Computed values

[AMSET without the carriers' screening of phonons (r²SCAN's bands fitted to HSE06's, with spin-orbit coupling)] Mg3CdTe4 (space group P-43m): mobility of electrons at 900 K by AMSET = 51 cm²/(V s), peak power factor with electrons at 900 K by AMSET = 5.1 μW/(cm K²), Seebeck coefficient with 10¹⁹ electrons per cm³ at 900 K by AMSET = -240 μV/K, peak figure of merit with electrons at 900 K for an assumed lattice = 0.33, mobility of electrons at 900 K by AMSET along the second-best axis = 51 cm²/(V s), rate at which polar phonons scatter electrons in the pure crystal at 900 K = 153.4 per ps
[AMSET without the carriers' screening of phonons (r²SCAN's bands fitted to HSE06's, with spin-orbit coupling)] CaPo (calcium polonide) (space group Fm-3m, #225): mobility of electrons at 900 K by AMSET = 16 cm²/(V s), peak power factor with electrons at 900 K by AMSET = 16.8 μW/(cm K²), Seebeck coefficient with 10¹⁹ electrons per cm³ at 900 K by AMSET = -429 μV/K, peak figure of merit with electrons at 900 K for an assumed lattice = 0.83, mobility of electrons at 900 K by AMSET along the second-best axis = 16 cm²/(V s), rate at which polar phonons scatter electrons in the pure crystal at 900 K = 281.9 per ps
[AMSET without the carriers' screening of phonons (r²SCAN's bands fitted to HSE06's, with spin-orbit coupling)] MgCdZn2O4 (space group Pc), temperature: 900, bands: hse06, carriers: electrons, doping: 19: mobility of electrons at 900 K by AMSET = 21 cm²/(V s), mobility of electrons at 900 K by AMSET along the second-best axis = 21 cm²/(V s), share of polar phonons in the pure crystal's scattering of electrons at 900 K = 92 %, rate at which polar phonons scatter electrons in the pure crystal at 900 K = 255.0 per ps, mobility with 10¹⁹ electrons per cm³ at 900 K by AMSET = 18 cm²/(V s), conductivity with 10¹⁹ electrons per cm³ at 900 K by AMSET = 29 S/cm
[AMSET without the carriers' screening of phonons (r²SCAN's bands fitted to HSE06's, with spin-orbit coupling)] TlUO8HSe2 (space group P21/c, #14): mobility of electrons at 900 K by AMSET = 0.0 cm²/(V s), peak power factor with electrons at 900 K by AMSET = 0.0 μW/(cm K²), Seebeck coefficient with 10¹⁹ electrons per cm³ at 900 K by AMSET = -604 μV/K, peak figure of merit with electrons at 900 K for an assumed lattice = 0.00, mobility of electrons at 900 K by AMSET along the second-best axis = 0.0 cm²/(V s), rate at which polar phonons scatter electrons in the pure crystal at 900 K = 2027.3 per ps
[AMSET without the carriers' screening of phonons (r²SCAN's bands fitted to HSE06's, with spin-orbit coupling)] Sc3GaO6 (space group R-3): mobility of electrons at 900 K by AMSET = 1 cm²/(V s), peak power factor with electrons at 900 K by AMSET = 2.8 μW/(cm K²), Seebeck coefficient with 10¹⁹ electrons per cm³ at 900 K by AMSET = -590 μV/K, peak figure of merit with electrons at 900 K for an assumed lattice = 0.24, mobility of electrons at 900 K by AMSET along the second-best axis = 1 cm²/(V s), rate at which polar phonons scatter electrons in the pure crystal at 900 K = 451.5 per ps
[AMSET without the carriers' screening of phonons (r²SCAN's bands fitted to HSE06's, with spin-orbit coupling)] LuAsO4 (space group I41/amd): mobility of electrons at 900 K by AMSET = 7 cm²/(V s), peak power factor with electrons at 900 K by AMSET = 2.1 μW/(cm K²), Seebeck coefficient with 10¹⁹ electrons per cm³ at 900 K by AMSET = -316 μV/K, peak figure of merit with electrons at 900 K for an assumed lattice = 0.16, mobility of electrons at 900 K by AMSET along the second-best axis = 7 cm²/(V s), rate at which polar phonons scatter electrons in the pure crystal at 900 K = 523.3 per ps
[AMSET without the carriers' screening of phonons (r²SCAN's bands fitted to HSE06's, with spin-orbit coupling)] Cu2GaAlTe2S2 (space group C2): mobility of electrons at 900 K by AMSET = 89 cm²/(V s), peak power factor with electrons at 900 K by AMSET = 13.2 μW/(cm K²), Seebeck coefficient with 10¹⁹ electrons per cm³ at 900 K by AMSET = -278 μV/K, peak figure of merit with electrons at 900 K for an assumed lattice = 0.69, mobility of electrons at 900 K by AMSET along the second-best axis = 93 cm²/(V s), rate at which polar phonons scatter electrons in the pure crystal at 900 K = 66.3 per ps
[AMSET without the carriers' screening of phonons (r²SCAN's bands fitted to HSE06's, with spin-orbit coupling)] SnHgRb2Te4 (space group I-42m, #121): mobility of electrons at 900 K by AMSET = 24 cm²/(V s), peak power factor with electrons at 900 K by AMSET = 4.3 μW/(cm K²), Seebeck coefficient with 10¹⁹ electrons per cm³ at 900 K by AMSET = -292 μV/K, peak figure of merit with electrons at 900 K for an assumed lattice = 0.32, mobility of electrons at 900 K by AMSET along the second-best axis = 23 cm²/(V s), rate at which polar phonons scatter electrons in the pure crystal at 900 K = 199.1 per ps
[AMSET without the carriers' screening of phonons (r²SCAN's bands fitted to HSE06's, with spin-orbit coupling)] 1T-germanium disulphide (space group P-3m1, #164): mobility of electrons at 900 K by AMSET = 19 cm²/(V s), peak power factor with electrons at 900 K by AMSET = 29.4 μW/(cm K²), Seebeck coefficient with 10¹⁹ electrons per cm³ at 900 K by AMSET = -474 μV/K, peak figure of merit with electrons at 900 K for an assumed lattice = 1.31, mobility of electrons at 900 K by AMSET along the second-best axis = 25 cm²/(V s), rate at which polar phonons scatter electrons in the pure crystal at 900 K = 206.3 per ps
[AMSET, without screening, in r²SCAN with spin-orbit coupling] MgHgTe2 (space group R3m), temperature: 900, carriers: electrons, doping: 19: mobility of electrons at 900 K by AMSET = 153 cm²/(V s), Seebeck coefficient with 10¹⁹ electrons per cm³ at 900 K by AMSET = -141 μV/K, peak power factor with electrons at 900 K by AMSET = 3.5 μW/(cm K²)
[AMSET without the carriers' screening of phonons (r²SCAN's bands fitted to HSE06's, with spin-orbit coupling)] ilmenite sodium metabismuthate: mobility of electrons at 900 K by AMSET = 10 cm²/(V s), peak power factor with electrons at 900 K by AMSET = 2.5 μW/(cm K²), Seebeck coefficient with 10¹⁹ electrons per cm³ at 900 K by AMSET = -311 μV/K, peak figure of merit with electrons at 900 K for an assumed lattice = 0.19, mobility of electrons at 900 K by AMSET along the second-best axis = 11 cm²/(V s), rate at which polar phonons scatter electrons in the pure crystal at 900 K = 395.3 per ps
[AMSET without the carriers' screening of phonons (r²SCAN's bands fitted to HSE06's, with spin-orbit coupling)] Cu2Sr4O7 (space group P21/c, #14): mobility of electrons at 900 K by AMSET = 0.0 cm²/(V s), peak power factor with electrons at 900 K by AMSET = 0.6 μW/(cm K²), Seebeck coefficient with 10¹⁹ electrons per cm³ at 900 K by AMSET = -552 μV/K, peak figure of merit with electrons at 900 K for an assumed lattice = 0.05, mobility of electrons at 900 K by AMSET along the second-best axis = 0.0 cm²/(V s), rate at which polar phonons scatter electrons in the pure crystal at 900 K = 860.9 per ps
[AMSET without the carriers' screening of phonons (r²SCAN's bands fitted to HSE06's, with spin-orbit coupling)] Ga8O18B4 (space group Cm, #8): mobility of electrons at 900 K by AMSET = 7 cm²/(V s), peak power factor with electrons at 900 K by AMSET = 2.0 μW/(cm K²), Seebeck coefficient with 10¹⁹ electrons per cm³ at 900 K by AMSET = -311 μV/K, peak figure of merit with electrons at 900 K for an assumed lattice = 0.15, mobility of electrons at 900 K by AMSET along the second-best axis = 7 cm²/(V s), rate at which polar phonons scatter electrons in the pure crystal at 900 K = 501.5 per ps
[AMSET without the carriers' screening of phonons (r²SCAN's bands fitted to HSE06's, with spin-orbit coupling)] ordered MgTe0.25Se0.75 (space group Pmn21, #31), temperature: 900, bands: hse06, carriers: electrons, doping: 19: mobility of electrons at 900 K by AMSET = 38 cm²/(V s), mobility of electrons at 900 K by AMSET along the second-best axis = 37 cm²/(V s), share of polar phonons in the pure crystal's scattering of electrons at 900 K = 95 %, rate at which polar phonons scatter electrons in the pure crystal at 900 K = 194.4 per ps, mobility with 10¹⁹ electrons per cm³ at 900 K by AMSET = 32 cm²/(V s), conductivity with 10¹⁹ electrons per cm³ at 900 K by AMSET = 51 S/cm
[AMSET without the carriers' screening of phonons (r²SCAN's bands fitted to HSE06's, with spin-orbit coupling)] chalcopyrite magnesium silicon diphosphide: mobility of electrons at 900 K by AMSET = 56 cm²/(V s), peak power factor with electrons at 900 K by AMSET = 20.8 μW/(cm K²), Seebeck coefficient with 10¹⁹ electrons per cm³ at 900 K by AMSET = -315 μV/K, peak figure of merit with electrons at 900 K for an assumed lattice = 0.68, mobility of electrons at 900 K by AMSET along the second-best axis = 56 cm²/(V s), rate at which polar phonons scatter electrons in the pure crystal at 900 K = 76.1 per ps
[AMSET without the carriers' screening of phonons (r²SCAN's bands fitted to HSE06's, with spin-orbit coupling)] AgYBaTe3 (space group Cmcm, #63): mobility of electrons at 900 K by AMSET = 9 cm²/(V s), peak power factor with electrons at 900 K by AMSET = 5.7 μW/(cm K²), Seebeck coefficient with 10¹⁹ electrons per cm³ at 900 K by AMSET = -388 μV/K, peak figure of merit with electrons at 900 K for an assumed lattice = 0.39, mobility of electrons at 900 K by AMSET along the second-best axis = 6 cm²/(V s), rate at which polar phonons scatter electrons in the pure crystal at 900 K = 342.8 per ps